When Fe(NO3)2 (space group C2/c) is calculated with r²SCAN+U+rVV10, the bulk modulus K is 39 GPa.
We ran DFT-HSE06 on LiCuZnAl2S5 (space group C2221) and found that its E_f is -1.12 eV atom⁻¹.
When the (0001) surface plane of MoBTe₃ (space group P-3m1) is calculated with r²SCAN+D4, the E_surf is 0.16 J m⁻².
When Ba2RuO3 (space group Immm) is calculated with DFT-r2SCAN, the mass density is 6.68 g/cm3, the decomposition energy (negative if stable) is 87 meV per atom and the E_coh is 5.32 eV atom⁻¹.
We ran DFT-r2SCAN on the (001) surface plane of Mg₂VO₃ (space group Immm) and found that its valence band maximum below the vacuum level is 1.95 eV.
When HfGe3O8 (space group P2/c) is calculated with DFT-r2SCAN, the net spin moment is 0.00 μ_B/atom.
When Rh₃As₂Se₄ (space group Pbca) is calculated with DFT-r2SCAN, the net spin moment is 0.00 μ_B/atom.
When Ba₄C₂₆F₅ (space group P-6) is calculated with DFT-r2SCAN, the net spin moment is 0.00 μ_B/atom.
When NiSi₄B₂₈As₃₀ (space group R3m) is calculated with DFT-r2SCAN, the net spin moment is 0.00 μ_B/atom.
We ran r²SCAN+D4 on Ge₁₆HF₃₁ (space group P1) and found that its E_f is -2.11 eV atom⁻¹.
We ran r²SCAN+rVV10 on La₃Cu₃Sb₄ (space group I-43d) and found that its mass density is 7.61 g/cm3, its decomposition energy (negative if stable) is -16 meV per atom and its E_coh is 4.57 eV atom⁻¹.
We ran r²SCAN, against HSE06's band edges on a substitutional palladium impurity at the silver site in RbAgMgSnO₄ (space group P2₁/c) and found that its depth of the donor charge transition level from the CBM is 1.86 eV, its acceptor charge transition level referenced to the VBM is 2.04 eV, its depth of the deepest CTL from the closest band edge is 0.94 eV, its defect luminescence band maximum is 1.57 eV and its classical capture barrier is 2.06 eV.